According to PBEsol on rescaled r2SCAN geometries, C bound to the Ru vacancy in Al3Ru2 [I4/mmm, #139] (C with 4 Ru and 1 Al neighbors, one Al leaving its site to form the antisite Al_Ru) (remark: not checked against measurements) has a binding energy E_b between the vacancy and the C interstitial (zero-point vibrations omitted, positive if binding is favourable) of 0.49 eV and a trapping energy of interstitial carbon at the vacancy (positive if trapping is favourable, including r2SCAN zero-point energy) of 0.50 eV.
According to r2SCAN+rVV10 on rescaled r2SCAN geometries, C trapped at a vacancy of Ta in TaN [P-62m] (the lowest of the inequivalent Ta sites, C next to 1 N, host N displaced off the lattice sites) (remark: not checked against measurements; the lowest interstitial has a host atom off its site, which may take a high barrier to reach; in the undisturbed crystal it would dissolve less, bind to vacancies much more strongly and perhaps move faster; includes the vacancy's move to another kind of site; a site further from the vacancy may bind it more) has a binding energy E_b between the vacancy and the C interstitial (zero-point vibrations omitted, positive if binding is favourable) of -0.69 eV and a trapping energy of interstitial carbon at the vacancy (positive if trapping is favourable, including r2SCAN zero-point energy) of -0.68 eV.